When a substitutional molybdenum impurity at the indium site in bixbyite In$_{2}$O$_{3}$ (Ia$\bar{3}$) (charge +1, spin 1, on the In site with 6 O at a mean 2.19 Å, about C2 symmetry, nucleus: In with 6 O at 2.12 to 2.30 Å, 3.39 Å from the atom with the most spin, mean of 2 alike) is calculated with DD-PBE0 on HSE06 geometries, the quadrupolar coupling constant C$_{Q}$ of ¹¹⁵In is -91.2 MHz and the spin density integrated over the atom's Voronoi cell is 0.006 electrons.